DFT results

PBE+SOC run on tetragonal BGa2AlN4 (#111) finished: CBM effective mass = 0.29 m0
PBE run on rutile tin dioxide finished: CBM effective mass = 0.16 m0; vs expt.: electron mass 0.3 m_e (density-of-states)
PBEsol run on cubic rubidium telluride finished: CBM effective mass = 0.29 m0
TPSS run on 3R-copper aluminum oxide, +1.5% strain applied along the [11-20] axis finished: CBM effective mass = 0.68 m0
PBEsol+D3 run on beta-lithium antimonide, under uniaxial strain of +1.6% in the [110] direction, other dimensions fixed (remark: doubtful) finished: CBM effective mass = 0.36 m0
PBEsol run on rhombohedral ScGaN2 (#166), at 4 GPa finished: CBM effective mass = 0.48 m0
PBEsol run on tetragonal Ga2AlP2Sb (#119) finished: CBM effective mass = 0.10 m0
vdW-DF-C09 run on rhombohedral ZnGeN2 (zinc germanium nitride) (#166) finished: CBM effective mass = 0.41 m0
PBEsol run on rock salt sodium fluoride (#225), -3% strain applied along the [110] axis finished: CBM effective mass = 0.56 m0
PBEsol run on NaCl-type sodium iodide finished: CBM effective mass = 0.26 m0
PBEsol run on tetragonal LiBSnO4 (#82) finished: CBM effective mass = 0.54 m0
PBEsol run on tetragonal AlB2N2P (#119), biaxially strained by +2.4% in the (001) plane, cell otherwise fixed finished: CBM effective mass = 0.36 m0